BeHgZn3S5 (space group R3m) was studied in DFT-HSE06, where its theoretical energy gap equals 2.03 eV.
Within AM05, Cs2KIrBr6 (space group #225) is found to have a theoretical energy gap of 1.52 eV.